Calculated properties

Within r2SCAN, a substitutional S impurity at the O site in monoclinic HfO2 (space group P21/c) (O site (3 × Hf, 2.04–2.14 Å), q = +4) (remark: such values missed their lab check; metastable, as the same atoms form a lower defect) is found to have an initial-state O 1s core-level binding energy shift relative to the pristine crystal for an atom 2.1 Å from the defect center of 2.97 eV, an initial-state O 1s core-level binding energy shift relative to the pristine crystal for an atom 2.3 Å from the defect center of 1.35 eV, an initial-state O 1s core-level binding energy shift relative to the pristine crystal for an atom 2.5 Å from the defect center of 1.21 eV, an initial-state O 1s core-level binding energy shift relative to the pristine crystal for an atom 2.6 Å from the defect center of 3.24 eV, an initial-state O 1s core-level binding energy shift relative to the pristine crystal for an atom 2.7 Å from the defect center of 1.20 eV and an initial-state O 1s core-level binding-energy shift relative to the perfect crystal (single atom 2.8 Å from the defect center, lower value of the 2 inequivalent sites at that distance) of 0.67 eV.
gaseous CrO2(NH2)2 (name: diamidodioxochromium) was studied in binary-encounter-Bethe (BEB) theory on G0W0 levels//ωB97X-D3(BJ) (remark: not checked against measurements; a structure keeps a stray imaginary mode), where its 70 eV total electron ionisation (EI) cross-section equals 12.0 Å², its 100 eV total electron ionisation (EI) cross-section equals 12.2 Å², its 200 eV total electron ionisation (EI) cross-section equals 10.4 Å², its 500 eV total electron ionisation (EI) cross-section equals 6.48 Å² and its 1000 eV total electron ionisation (EI) cross-section equals 4.03 Å².
Within r2SCAN+rVV10, a short-circuited VN(111)/Al0.86B0.14N(0001)/VN(111) capacitor with a wurtzite film and V-terminated electrodes (8 cation planes, ordered alloy, rarer cation in zigzag chains, VN (rock salt) strained to fit, one domain, plane index increasing along P from the interface it points away from) (remark: not checked against measurements; an interface reacted) is found to have a DOS at the Fermi level in cation layer 7 of 0.0035 per eV per cation and a DOS at the Fermi level in cation layer 8 of 0.020 per eV per cation.
the aqueous cleavage of the Si-O bond of SiF3-OSiH3 (a cluster model of SiO2) by HF2⁻ (4 further explicit waters, etchant at 1 mol/L, associative path) was studied in LC-ωPBE-D3(BJ)/SMD//B3LYP-D4 (remark: this method missed its lab check), where its Gibbs energy change ΔG for forming the prereaction complex from the separated reactants at 25 °C equals 25.1 kJ/mol, its ΔG‡(TS1) vs. separated reactants (Si–F formation + H transfer, 25 °C) equals 31.3 kJ/mol, its G(first intermediate, adduct) − G(separated reactants) at 25 °C equals -19.8 kJ/mol, its ΔG(TS2) vs. separated reactants (Si–F formation, 3 H transfers, 25 °C) equals 3.8 kJ/mol, its ΔG of the second intermediate vs. separated reactants (adduct, 25 °C) equals -41.7 kJ/mol and its TS3 free energy vs. free reactants (Si-O bond rupture, 25 °C) equals -11.8 kJ/mol.
Within r2SCAN+rVV10, the ligand transfer F* + CCl4 → Cl* + CFCl3, which hands Cl to the added Zr atom (originally bonded to 6 F) on β-ZrF4(100) decorated with a single ZrF4 unit (1.54 nm² slab cell) (remark: not checked against measurements) is found to have an adsorption energy of the reactant in the initial state, negative when bound of -0.44 eV, a ΔEr from isolated reactants to desorbed products of 0.19 eV, an energy of reaction from the isolated reactants to the adsorbed products, without desorption of -0.27 eV, a desorption energy of the volatile product of 0.46 eV and a reaction energy ΔE = E(separated products) − E(separated reactants), lowest-energy surface structure found of 0.01 eV.
monolayer AlInSSe2 in the α-In2Se3 structure (bottom to top: Se-Al-S-In-Se) (fixed-cell uniform reversal beginning at 4-fold metal down, 6-fold up, s measured as path length over all atoms, polar form with bottom 4-fold metal) was studied in r2SCAN+rVV10 (remark: not checked against measurements), where its energy with respect to the initial configuration at s = 4.51 Å equals 366.3 meV per 5-atom cell.
A substitutional C impurity at the O site adjacent to a K interstitial in α-quartz SiO2 (charge state -1) was studied in r2SCAN (remark: such values missed their lab check; the frozen core may make Si's shifts 10 to 20% too large), where its initial-state Si 2p core-level binding energy shift relative to the pristine crystal for an atom 1.6 Å from the defect center equals -1.55 eV, its initial-state Si 2p core-level binding energy shift relative to the pristine crystal for an atom 3.5 Å from the defect center equals -1.52 eV, its initial-state Si 2p core-level binding energy shift relative to the pristine crystal for an atom 4.2 Å from the defect center equals -0.96 eV, its initial-state Si 2p core-level binding energy shift relative to the pristine crystal for an atom 4.4 Å from the defect center equals -1.62 eV and its initial-state Si 2p core-level binding energy shift relative to the pristine crystal for an atom 4.5 Å from the defect center equals -1.63 eV.
Si on N's site next to Ti on Si's site in beta-Si3N4 (space group P63/m) (charge 0, spin 1/2, on the N site with 3 Si at a mean 1.73 Å, about Cs symmetry, nucleus: Si with 4 N at 1.72 to 1.73 Å, 3.53 Å from the atom with the most spin, mean of 2 alike) was studied in PBEsol on HSE06 geometries (remark: the isotropic part lacks core polarization), where its isotropic hyperfine interaction with the ²⁹Si nucleus equals -19.9 MHz and its axial component b of the ²⁹Si hyperfine tensor (A∥ = a + 2b) equals -0.72 MHz.
A H interstitial in tungstenite (WS2) (space group P63/mmc) (net magnetization 0 μB (q = +1), 1 μB (q = 0), metastable geometry for q = +1) was studied in r2SCAN (remark: this method missed its lab check), where its (+/0) thermodynamic transition level above the valence band edge equals 0.69 eV and its (+/0) thermodynamic transition level below the conduction band edge equals 0.40 eV.
F on O's site next to Ge on Ga's site in beta-Ga2O3 (space group C2/m) (charge 0, on the O site with 3 Ga at 1.84 to 1.94 Å and the Ga site with 4 O at 1.84 to 1.87 Å) was studied in r2SCAN, where its net atomic charge from Bader analysis for one Ga atom 1.9 Å from the center of the defect equals 1.82 e, its net atomic charge from Bader analysis for one O atom 2.4 Å from the center of the defect equals -1.29 e, its net atomic charge from Bader analysis for one O atom 2.5 Å from the center of the defect equals -1.31 e, its net atomic charge from Bader analysis for one Ga atom 2.7 Å from the center of the defect equals 2.00 e, its net atomic charge from Bader analysis for one O atom 2.7 Å from the center of the defect equals -1.30 e and its net atomic charge from Bader analysis for one O atom 2.8 Å from the center of the defect equals -1.29 e.
interstitial C near the SiO2/4H-SiC interfaces on both polar faces (model 3) (1.9 Å from interface 1 into the 4H-SiC, Si-face (0001) 4H-SiC in contact with SiO2, 1×C + 2×Si bonds for Q = +2, 4×Si bonds for Q = -2) was studied in HISS (remark: one site in one model; the defect moves or rebonds away from this site; its depth differs with its charge; the same calculation in HSE06 missed its lab check), where its effective electron correlation energy, U_eff, of the defect in charge state +1 equals 0.75 eV, its effective electron correlation energy, U_eff, of the defect in charge state 0 equals 0.86 eV and its effective electron correlation energy, U_eff, of the defect in charge state -1 equals 1.07 eV.
Within r2SCAN ΔSCF on r2SCAN+rVV10 geometries, a surface Zr atom (bonded to 6 O, and to Cl of the adsorbate; 1.3 Å below the adsorbate-free surface's top heavy atom; one of 2 alike) beside intact adsorbed BCl3 on bare monoclinic ZrO2(-111) (coverage 0.75 per nm²) (remark: its lab check passed, but had no case like this; less sure for a transition metal in a compound) is found to have a binding energy offset of the zirconium 3d5/2 photoemission peak from the substrate's own peak of 0.07 eV, a ΔBE_initial(Zr 3d5/2) vs. substrate peak of 0.06 eV and a final-state contribution to the Zr 3d5/2 core-level shift relative to the substrate peak of 0.01 eV.
the reaction Rh(acac)(cod)* + O* → Rh(cyclo[CH2CH2CHCHCH2CHCHCH])(acac)* + OH* on Rh(211) (acac: acetylacetonate, cod: 1,5-cyclooctadiene) was studied in harmonic transition-state theory on optB88-vdW//rev-vdW-DF2 (remark: the same calculation in rev-vdW-DF2 missed its lab check on barriers; the barrier may be far too high, as the path may not begin at the reactant's lowest pose), where its base-10 logarithm of the per-site forward rate constant in s⁻¹ at 200 °C and unit coverages equals -2.0, its base-10 logarithm of the per-site forward rate constant in s⁻¹ at 300 °C and unit coverages equals 0.7 and its base-10 logarithm of the per-site forward rate constant in s⁻¹ at 400 °C and unit coverages equals 2.6.
A substitutional C impurity at the Al site adjacent to a substitutional Y impurity at the Al site in α-Al2O3 (charge 0, spin 1/2, about C1 symmetry, nucleus: Al with 6 O at 1.78 to 2.18 Å, 3.16 Å from the atom with the most spin, mean of 2 alike) was studied in r2SCAN on HSE06 geometries (remark: the isotropic part lacks core polarization), where its isotropic hyperfine parameter a for ²⁷Al equals 16.0 MHz and its ²⁷Al dipolar hyperfine coupling b (A∥ = a_iso + 2b) equals 1.40 MHz.
Within LAK on r2SCAN geometries, an O atom (bonded to 3 In and 1 Ga; 3.95 Å from the defect) at interstitial H (charge +1; as a hydroxyl; nearest metals Zn at 2.5 Å, In at 2.8 Å, In at 2.9 Å, In at 3.0 Å and In at 3.0 Å) in amorphous oxide with a metal composition of In:Ga:Zn = 10:1:1 (remark: such values missed their lab check; a learned potential made the glass; the structure isn't a minimum in HSE06; includes a lasting rearrangement of the glass) is found to have a ¹⁷O NMR quadrupolar coupling parameter C_Q of -2.33 MHz.
Within PBEsol ΔSCF on r2SCAN+rVV10 geometries, a surface O atom (bonded to 3 Zn, and to B of the adsorbate; 0.1 Å above the adsorbate-free surface's top heavy atom) beside reacted BCl3 (split into BCl2 (on O and Zn) and Cl (on Zn)) on bare wurtzite ZnO(10-10) (coverage 0.75 per nm²) (remark: its lab check passed, but had no case like this; other products may be lower) is found to have an O 1s core ionization energy (relative to the vacuum level of the surface with no adsorbate, calibrated using one experimental peak) of 537.49 eV and a binding energy offset of the oxygen 1s photoemission peak from the substrate's own peak of 1.87 eV.
A substitutional Ru impurity at the Ti site in rutile (TiO2) (total magnetic moment 2 μB for q = +2 and 3 μB for q = +1) was studied in DD-r2SCAN (remark: depends on the cell's size; the host also self-traps holes; from an extrapolated curve; such barriers missed their lab check, and real ones can be far lower), where its classical thermal barrier for hole capture from the 1D configuration-coordinate model, starting charge state +1 equals 0.02 eV and its Marcus barrier height for hole trapping at the defect with charge +1 equals 0.03 eV.
A substitutional F impurity at the O site adjacent to a substitutional La impurity at the Hf site in ordered Hf0.5Zr0.5O2 (space group Pc) (ordered alloy, lowest-energy configuration for each charge state) was studied in DD-r2SCAN (remark: the supercell may bias an open shell's anisotropy; not checked against measurements), where its lowest eigenvalue of the elastic dipole tensor in charge state -1, with the Fermi level at the VBM (positive for lattice expansion) equals 16.4 eV, its intermediate principal component of the defect elastic dipole in charge state -1, Fermi energy at the valence-band maximum, positive for a defect that expands the host equals 25.4 eV and its highest elastic dipole principal value for the defect with charge -1, Fermi level at the top of the valence band (expansion positive) equals 29.7 eV.
An In atom (bonded to 5 O and 1 H; to 5 O without the defect; 1.98 Å from the defect) at two interstitial H from a split H2 (charge 0; as one H on metal and a hydroxyl; the metals nearest to either H are Zn at 1.8 Å, In at 2.0 Å, Zn at 2.5 Å, In at 2.6 Å and In at 2.6 Å) in amorphous indium-zinc oxide (2:1 In:Zn) was studied in r2SCAN (remark: not checked against measurements; a learned potential made the glass; with the core hole its sign may differ), where its initial-state In 1s core-level binding energy shift relative to the In average in the defect-free film equals 0.15 eV and its initial-state In 1s core-level shift (CLS) from the same atom's binding energy in the pristine structure equals -0.15 eV.
Within r2SCAN, TaC (space group Fm-3m) (in shear on (001) along [110], other stresses relaxed) (remark: past the first instability in r2SCAN) is found to have a Ta-C bond length (most elongated bond of this type) under a shear strain of 21% of 2.318 Å, a Ta-C bond length (most elongated bond of this type) under a shear strain of 24.5% of 2.359 Å, a Ta-C bond length (most elongated bond of this type) under a shear strain of 25.7% of 2.375 Å, a Ta-C bond length (most elongated bond of this type) under a shear strain of 28% of 2.410 Å and a Ta-C bond length (most elongated bond of this type) under a shear strain of 31.5% of 2.471 Å.
Within HSE06, interstitial Zn in rhombohedral Bi2Te3 (space group R-3m) is found to have a Zn–Te nearest-neighbour bond length for charge +2 of 2.59 Å.
trivalent Ge center back-bonded to two Ge atoms and one O atom near the Ge(001)/Al2O3 interface (0.3 Å into the Ge from interface 2, the lower (001) face of Ge against Al2O3, total charge 0, reaction: Ge-H → bare Ge + H on a nearby anion) was studied in HSE06 + transition-state theory with a kT/h prefactor (remark: one path at one site in one model; not checked against measurements), where its log10 of the ZPE-corrected forward rate constant in s⁻¹ at 125 °C equals 8.0 and its log10 of the ZPE-corrected forward rate constant in s⁻¹ at 400 °C equals 10.3.
a single Ni adatom at an A step (with a square microfacet) of Cu(111) was studied in transition-state theory on RPBE with r2SCAN+rVV10's prefactor (remark: the same calculation in r2SCAN+rVV10 missed its lab check on barriers), where its hopping rate per path for step descent at 25 °C equals 9.4 s⁻¹, its hopping rate per path for step descent at 100 °C equals 1900 s⁻¹, its hopping rate per path for step descent at 250 °C equals 760000 s⁻¹ and its hopping rate per path for step descent at 400 °C equals 2.1e+07 s⁻¹.
A substitutional Si impurity at the Se site in ordered Mg0.5Zn0.5Se (space group P-4m2) (atomically ordered alloy) was studied in DD-RSH-CAM (remark: this charge state isn't settled), where its Si–Zn nearest-neighbour bond length for charge -1 equals 2.36 Å, its distance of the Si atom from the lattice site, charge -1 equals 0.13 Å, its Si–Zn nearest-neighbour bond length for charge -2 equals 2.32 Å and its distance of the Si atom from the lattice site, charge -2 equals 0.09 Å.